Calculated properties

the W2N (fcc metal with ordered N in half of its octahedral holes)(001) / fcc Rh(111) junction, listed from the bottom up, matched at 5:15 surface cells, strained by up to 1.5%, each crystal's close-packed rows turned from the last one's by 4°; LAK + Landauer transport (remark: the same calculation in r2SCAN missed its lab check on sharp joins of pure metals; an idealized interface; may not be converged); specific resistance 2.29 fΩ m²; mean electron reflection probability (incident from the lower W2N) 56.0 %; mean electron reflection probability (incident from the upper Rh) 86.2 %; Landauer conductance per area 0.3102 ×10¹⁵ S/m²
the L12 Al3Sc(111) / 8.1 C atoms per nm² / L12 Al3Sc(111) junction, listed from the bottom up, close-packed rows parallel, the two leads aligned; PBEsol + Landauer transport (remark: the same calculation in r2SCAN missed its lab check on sharp joins of pure metals; an idealized interface; a lower structure may exist); specific resistance 1.98 fΩ m²; mean electron reflection probability 51.9 %; Landauer conductance per area 0.2626 ×10¹⁵ S/m²
Σ79 (10 7 3)[-111] symmetric tilt grain boundary in fcc Cu; LAK + Landauer transport (remark: the same calculation in r2SCAN missed its lab check); specific resistance 0.149 fΩ m²; mean electron reflection probability 14.6 %; Landauer conductance per area 0.9799 ×10¹⁵ S/m²
Ru/TaN/Ru junction in which hcp Ru(0001) electrodes sandwich 15 atomic planes of rock-salt TaN(111) with Ta termination, layers given from bottom to top, coincidence supercell of 4:3:4 surface cells, strain ≤ 0.3%, close-packed directions rotated by 30° then 30° from one crystal to the next; r²SCAN + Landauer transport (remark: this method missed its lab check on sharp joins of pure metals; an idealized interface; a lower structure may exist); specific resistance 2.16 fΩ m²; mean electron reflection probability 78.2 %; Landauer conductance per area 0.3621 ×10¹⁵ S/m²
Σ53 (6-41)[11-2] symmetric tilt grain boundary in CsCl-type IrAl; PBEsol + Landauer transport (remark: the same calculation in r2SCAN missed its lab check on pure metals' clean boundaries; may not be converged); specific resistance 7.25 fΩ m²; mean electron reflection probability 70.3 %; Landauer conductance per area 0.09705 ×10¹⁵ S/m²
L12 Al3Sc(111) / 11 atomic planes of N-terminated rock-salt TiN(111) / L12 Al3Sc(111) junction, bottom/middle/top, coincidence cell of 1:4:1 surface cells, strained by ≤ 2.3%, parallel close-packed rows, top and bottom leads aligned; PBEsol + Landauer transport (remark: the same calculation in r2SCAN missed its lab check on sharp joins of pure metals; an idealized interface); specific resistance 4.41 fΩ m²; mean electron reflection probability 70.6 %; Landauer conductance per area 0.1600 ×10¹⁵ S/m²
(43-73) twin boundary in hexagonal close-packed ruthenium; PBEsol + Landauer transport (remark: the same calculation in r2SCAN missed its lab check; a lower structure may exist); specific resistance 0.650 fΩ m²; mean electron reflection probability 50.0 %; Landauer conductance per area 0.7693 ×10¹⁵ S/m²
the Al-terminated θ-CuAl2(110) / 3.3 O atoms per nm² / Al2-terminated θ-CuAl2(110) junction, listed from the bottom up, close-packed rows parallel; PBEsol + Landauer transport (remark: the same calculation in r2SCAN missed its lab check on sharp joins of pure metals; an idealized interface); specific resistance 0.454 fΩ m²; mean electron reflection probability 29.5 %; Landauer conductance per area 0.6507 ×10¹⁵ S/m²
asymmetric (2 -3 5)/(-1 0 -1) interface between MnP-type NiSi grains misoriented by 104°; r²SCAN + Landauer transport (remark: this method missed its lab check on pure metals' clean boundaries; may depend on the cell's size; may not be converged); specific resistance 1.94 fΩ m²; mean electron reflection probability (incident from the (2 -3 5) grain) 52.0 %; mean electron reflection probability (incident from the (-1 0 -1) grain) 55.5 %; Landauer conductance per area 0.2775 ×10¹⁵ S/m²
junction of two C11b MoSi<sub>2</sub>(110) leads separated by 3 atomic planes of N-terminated NaCl-type TiN(111), layers given from bottom to top, coincidence supercell of 3:7:3 surface cells, strain ≤ 0.8%, close-packed directions rotated by 19° then 19° from one crystal to the next; LAK + Landauer transport (remark: the same calculation in r2SCAN missed its lab check on sharp joins of pure metals; an idealized interface; sensitive to the cell, as the crystal has few channels); specific resistance 23.6 fΩ m²; mean electron reflection probability 71.3 %; Landauer conductance per area 0.03021 ×10¹⁵ S/m²
8 Cl atoms/nm² at the interface between CsCl-type RhAl(110) and CsCl-type RhAl(110), listed in order from bottom to top, close-packed rows aligned in plane; PBEsol + Landauer transport (remark: the same calculation in r2SCAN missed its lab check on sharp joins of pure metals; an idealized interface); specific resistance 12.5 fΩ m²; mean electron reflection probability 84.0 %; Landauer conductance per area 0.06747 ×10¹⁵ S/m²
C54 TiSi2(001) / about 10 Å of melt-quenched TiN / C54 TiSi2(001) junction, mean of 3 small samples, listed from the bottom up, close-packed rows parallel, with a the shortest axis and c the longest; r²SCAN + Landauer transport (remark: this method missed its lab check on sharp joins of pure metals; a learned potential made the glass); specific resistance 5.52 fΩ m²